DFT results

formula  space group  case  functional  remark  result
rhombohedral calcium cyanamide (CaCN₂)  #166  sodium incorporated on the calcium sublattice (Na(Ca)), in the growth that favours it most  r2SCAN with HSE06 band edges  further charges may be stable  formation energy at the VBM for charge state 0 2.41 eV; formation energy at the VBM for charge state -1 3.26 eV
diamond-cubic carbon  -  diffusion of interstitial manganese, 1+ charge state  DFT (r2SCAN)  -  migration barrier in all three dimensions 2.13 eV
monoclinic Bi₃In₅S₁₂ (bismuth indium sulfide)  #12  manganese incorporated on the indium sublattice (Mn(In)), site 4i at 0.4 0 0.01, in the growth that favours it most  r2SCAN with HSE06 band edges  -  formation energy at the VBM for charge state +5 -3.69 eV; formation energy at the VBM for charge state +4 -2.86 eV; formation energy at the VBM for charge state +3 -1.92 eV
HgIn4P4S  R3m  N on S's site  r2SCAN+rVV10 with HSE06 band edges  -  (0/1-) level relative to the valence band maximum 0.04 eV; (0/1-) level's depth below the conduction band minimum 1.13 eV
(102)-oriented chalcopyrite silver aluminum selenide surface  -  top layer Se, then Ag₂Al₂Se₂, from the bulk band edges  DFT (r2SCAN)  -  VBM depth below vacuum 6.03 eV
Te₀.₁₄₈Zr₀.₈₅₂Se₂  #164  random mixed crystal  r2SCAN+rVV10  -  heat of mixing 6.9 meV atom⁻¹; ΔH_mix/[x(1 − x)] 0.163 eV per shared site; calculated density 5.42 g/cm^3; volume in excess of the Vegard's law prediction 0.5 %
(100)-oriented tetragonal strontium hafnate surface  #140  top layer O, then SrHfO, from the bulk band edges  hybrid DFT (HSE06)  -  VBM depth below vacuum 7.18 eV
trigonal BaMg₂Sb₂ (barium magnesium antimonide)  #164  (101̄1) slab, top layer Mg, then Sb  r2SCAN+rVV10  -  Δz of surface Mg (positive away from the slab center) -0.48 Å
TiF4  Pnma  Ta on Ti's site, site 4c at 0.07 0.25 0.14  r2SCAN+rVV10 with HSE06 band edges  further charges may be stable; Its formation energy is below zero at every Fermi level, so either the crystal takes up this defect in bulk, or a competing phase that would limit it isn't listed  300 K emission peak width (FWHM) for capture of a VBM hole by the 0 charge state 0.81 eV
monoclinic B₂TeO₅  #15  -  r2SCAN+rVV10  -  energy of exfoliation 16.2 meV Å⁻²; energy per atom required to isolate a layer from the bulk 46 meV atom⁻¹; ionisation energy I of the free-standing layer 7.72 eV
orthorhombic Al₂CaSr₅O₈F₂  #42  self-localized hole  DFT (r2SCAN)  -  trapping energy E_trap 0.77 eV; trap level above the valence band edge 2.23 eV; lattice distortion energy 1.46 eV
orthorhombic strontium thioaluminate (SrAl₂S₄)  #66  (010) slab, top layer a half-occupied layer of Sr, then S, from the bulk band edges  DFT (r2SCAN)  -  conduction band minimum below the vacuum level 0.36 eV